PBEsol+SOC run on TlNiAlF6 (P312) finished: maximum atom-resolved spin moment = 1.667 μB, largest magnitude of the atomic orbital moment μ_L = 0.172 μB
PBEsol run on tetragonal CCoSc (P4₂/mmc), spins antiparallel between neighbouring (110) planes (remark: doubtful) finished: maximum atom-resolved spin moment = 0.441 μB
HISS run on monoclinic F₆MgV (C2/m), (100) in-plane biaxial strain of -2% finished: maximum atom-resolved spin moment = 0.832 μB
PBEsol run on Y2MnS4 (Fd-3m) finished: maximum atom-resolved spin moment = 4.220 μB, magnetocrystalline anisotropy K per atom (K > 0 for an easy axis) = 0.000 meV per atom, MCA energy density (+ easy axis, − easy plane) = 0.000 MJ/m³, element-resolved orbital moment for the most magnetic element = 0.003 μB, Poisson's ratio (Voigt–Reuss–Hill average) = 0.341, aggregate compressional wave velocity V_P = 5.241 km/s
HSE06 run on EuOH (R-3m) finished: maximum atom-resolved spin moment = 5.933 μB
HSE06 run on orthorhombic AlO₄VZn (Imma), spins antiparallel between neighbouring (110) planes finished: maximum atom-resolved spin moment = 1.860 μB
AM05+U run on Eu2Zn7Al (P-4m2) finished: maximum atom-resolved spin moment = 6.738 μB
HISS run on tetragonal AsNpS (P4/nmm), (001) in-plane biaxial strain of +1.5% finished: maximum atom-resolved spin moment = 3.560 μB
HLE16 run on SrMnIn3 (Pm-3m), +2% uniaxial strain along [001] finished: maximum atom-resolved spin moment = 3.747 μB
HSE06 run on tetragonal CrCs₂F₄ (I4/mmm) (remark: not the ground state) finished: maximum atom-resolved spin moment = 3.342 μB
HSE06 run on monoclinic Cl₆KNaNp (Cm) finished: maximum atom-resolved spin moment = 3.055 μB
PBEsol run on monoclinic CmS₂ (P2₁/m) finished: maximum atom-resolved spin moment = 6.540 μB